gaseous MnI(CO)3, name: tricarbonyliodomanganese; ωB97M-V//ωB97X-D3(BJ) (remark: not checked against measurements; far from the other functionals; a ground state's spin is unsure); IP_ad 6.71 eV
gaseous WO2(OH)2, name: dihydroxodioxotungsten; B2GP-PLYP-D3(BJ)//ωB97X-D3(BJ) (remark: not checked against measurements); IP_ad 10.85 eV; adiabatic EA 0.88 eV; anion vertical electron detachment energy (VEDE) 2.20 eV
gaseous GeCl4, name: germanium tetrachloride; B2GP-PLYP-D3(BJ)//ωB97X-D3(BJ) (remark: not checked against measurements); IP_ad 11.33 eV; EA (vertical) 0.63 eV; adiabatic EA 1.86 eV; anion vertical electron detachment energy (VEDE) 3.49 eV
gaseous TiF4, name: titanium tetrafluoride; PBE0-D3(BJ)//ωB97X-D3(BJ) (remark: not checked against measurements); IP_ad 14.31 eV; EA (vertical) 0.59 eV; adiabatic EA 1.57 eV; anion vertical electron detachment energy (VEDE) 2.58 eV
gaseous AlF2(SMe2), name: (dimethyl sulfide)difluoroaluminium; ωB97M-V//ωB97X-D3(BJ) (remark: not checked against measurements); IP_ad 6.01 eV
gaseous LaH(OMe), name: hydrido(methoxo)lanthanum; ωB97M-V//ωB97X-D3(BJ) (remark: not checked against measurements); IP_ad 5.08 eV
gaseous GeH2I2, name: diiodogermane; r2SCAN-D4//ωB97X-D3(BJ) (remark: not checked against measurements); AIE (cation rearranges) 9.04 eV; adiabatic EA 1.74 eV
gaseous GeBr4, name: germanium tetrabromide; PBE0-D3(BJ)//ωB97X-D3(BJ) (remark: not checked against measurements); IP_ad 10.11 eV; EA (vertical) 1.40 eV; adiabatic EA 2.33 eV; anion vertical electron detachment energy (VEDE) 3.40 eV
gaseous BFI2, name: fluorodiiodoborane; ωB97M-V//ωB97X-D3(BJ) (remark: not checked against measurements); AIE (cation rearranges) 9.58 eV; adiabatic EA 0.80 eV; anion vertical electron detachment energy (VEDE) 1.97 eV
gaseous NiI2, name: nickel diiodide; r2SCAN-D4//ωB97X-D3(BJ) (remark: not checked against measurements; the ion may have a lower form); AIE (cation rearranges) 10.09 eV
gaseous SBr2, name: sulfur dibromide; r2SCAN-D4//ωB97X-D3(BJ); IP_ad 8.89 eV
gaseous SbCl2(NH3), name: amminedichloroantimony; ωB97M-V//ωB97X-D3(BJ) (remark: not checked against measurements); IP_ad 6.52 eV
gaseous ZrI3, name: zirconium triiodide; PBE0-D3(BJ)//ωB97X-D3(BJ) (remark: not checked against measurements); IP_ad 7.35 eV
gaseous CH3CHSSCH2CH3; ωB97M-V//ωB97X-D3(BJ) (remark: not checked against measurements); IP_ad 6.44 eV
gaseous GaMe(NH2)2, name: diamido(methyl)gallium; ωB97M-V//ωB97X-D3(BJ) (remark: not checked against measurements); IP_ad 8.66 eV
gaseous Mo(iPrCp), name: (isopropylcyclopentadienyl)molybdenum; B2GP-PLYP-D3(BJ)//ωB97X-D3(BJ) (remark: not checked against measurements); AIE (cation rearranges) 5.31 eV; EA (vertical) 0.79 eV; adiabatic EA 0.95 eV; anion vertical electron detachment energy (VEDE) 1.05 eV
gaseous SnCl3(OEt), name: trichloro(ethoxo)tin; B2GP-PLYP-D3(BJ)//ωB97X-D3(BJ) (remark: not checked against measurements; the ion is at best metastable); IP_ad 9.88 eV
gaseous RhO3, name: rhodium trioxide; CCSD(T)//ωB97X-D3(BJ) (remark: not checked against measurements; a ground state's spin is unsure); IP_ad 11.51 eV
gaseous Si(SiH3)3, name: tris(silyl)silicon; CCSD(T)//ωB97X-D3(BJ); IP_ad 7.26 eV
gaseous (CH3)2SiHOSi(CH3)2; ωB97M-V//ωB97X-D3(BJ) (remark: not checked against measurements); IP_ad 5.69 eV
gaseous BCl2(NHMe2), name: dichloro(dimethylamine)boron; ωB97M-V//ωB97X-D3(BJ) (remark: not checked against measurements); IP_ad 5.10 eV
gaseous C2H3, name: vinyl radical; ωB97M-V//ωB97X-D3(BJ); IP_ad 8.45 eV; adiabatic EA 0.70 eV
gaseous ZrI4, name: zirconium tetraiodide; PBE0-D3(BJ)//ωB97X-D3(BJ) (remark: not checked against measurements); IP_ad 9.14 eV; adiabatic EA 2.10 eV
gaseous GeOF2, name: difluorooxogermanium; CCSD(T)//ωB97X-D3(BJ) (remark: not checked against measurements); IP_ad 11.58 eV; EA (vertical) 1.05 eV; adiabatic EA 2.38 eV; anion vertical electron detachment energy (VEDE) 3.54 eV